Calculated properties

Crystal & Symmetry & Case & Functional & Result \\
\hline
wurtzite SiGe & P63mc & - & GFN1-xTB (tight binding) & shear modulus (Hill average) 37.97 GPa; Young's modulus (Hill average) 97.61 GPa; energy relative to the P3m1 structure -4.57 meV/atom \\
LiBeAs & P4/nmm & on the lattice of LiCoAs & GGA-PBE & mean distance to the nearest neighbour 2.435 Å; mean distance from the Be site to its 12 nearest neighbours 2.605 Å \\
Al8C3Si3 & Cm & +2% biaxial strain in the (001) plane, other dimensions held & GGA-PBE & density of states within about 0.4 eV of the Fermi level 0.193 states/eV per atom; mean in-plane stress, positive in tension 4.074 GPa \\
Ga$_3$InN$_4$ & P$\bar{4}$3m & - & GGA-PBEsol & bulk modulus 171 GPa \\